Calculations on an O atom (bonded to 1 In, 1 Ga and 1 Zn; 3.08 Å from the defect) at an O vacancy holding one H (charge +1; as H on metal; the missing O was bonded to 2 In and 1 Ga; nearest metals Ga at 1.9 Å, In at 2.3 Å, In at 2.6 Å, Zn at 2.8 Å and In at 3.1 Å) in amorphous InGaZnO4 (cooled at 270 K/ps) with r²SCAN (remark: not checked against measurements; a learned potential made the glass; without the cell's charged background, about 0.2 eV higher per unit of positive charge; with the core hole its sign may differ) yield an initial-state O 1s core-level binding energy shift relative to the O average in the defect-free film of 0.09 eV and an initial-state O 1s core-level binding energy shift relative to the same atom in the defect-free structure of 0.27 eV.